Computed values

| compound | symmetry | case | theory | remark | result |
|---|---|---|---|---|---|
| KNa2H3F6 | C2/m | - | r2SCAN meta-GGA | - | relative permittivity εr (electronic contribution, averaged over directions) 1.702; long-wavelength index of refraction (isotropic average) 1.305 |
| RbLi2BiBr3Cl3 | P1 | - | DFT (PBEsol) | - | relative permittivity εr (electronic contribution, averaged over directions) 3.170; long-wavelength index of refraction (isotropic average) 1.780 |
| MgCdSe2 | P-4m2 | +0.75% biaxial strain in the (100) plane | DFT (PBEsol) | doubtful | relative permittivity εr (electronic contribution, averaged over directions) 6.015; long-wavelength index of refraction (isotropic average) 2.453 |
| ordered CsPbI2.5Br0.5 | Amm2 | - | r2SCAN meta-GGA | - | relative permittivity εr (electronic contribution, averaged over directions) 4.812; long-wavelength index of refraction (isotropic average) 2.194 |
| ZnAlGaSe3Te | P1 | - | r2SCAN+D4 | - | relative permittivity εr (electronic contribution, averaged over directions) 6.641; long-wavelength index of refraction (isotropic average) 2.577 |
| B2PAs | P-4m2 | pressurized to 8 GPa | DFT-LDA | doubtful | relative permittivity εr (electronic contribution, averaged over directions) 9.453; long-wavelength index of refraction (isotropic average) 3.075 |
| SrCaO2 | P-4m2 | - | r2SCAN meta-GGA | - | relative permittivity εr (electronic contribution, averaged over directions) 3.137; long-wavelength index of refraction (isotropic average) 1.771; birefringence Δn (ne − no) 0.004 |
| AlRhF6 | R-3 | - | DFT (PBEsol) | - | relative permittivity εr (electronic contribution, averaged over directions) 2.956; long-wavelength index of refraction (isotropic average) 1.719; birefringence Δn (ne − no) 0.065 |